First-principles data

formula & symmetry & case & theory & total (electronic + ionic) dielectric constant & measured \\
\hline
2H-SiC & P63mc & +0.5% biaxial strain in the (0001) plane & PBE & 10.6 & unstrained SiC (6H, P63mc): static permittivity 9.7 (298 K) \\